Q: What does r2SCAN give for a Zn atom (neighbours O at 1.98, 2.00 and 2.01 Å; H at 1.65 Å; nearest metal Zn at 2.66 Å; 1.65 Å from the defect) at an O vacancy holding one H (charge +1; as H on metal; the missing O was bonded to 1 Ga and 3 Zn; nearest metals Zn at 1.8 Å, Zn at 1.9 Å, Zn at 2.6 Å, Ga at 3.0 Å and In at 3.4 Å) in amorphous InGaZnO4 (remark: such values missed their lab check; a learned potential made the glass)?
A: The quadrupole coupling C_Q of ⁶⁷Zn is -13.7 MHz and the field-gradient asymmetry η is 0.39.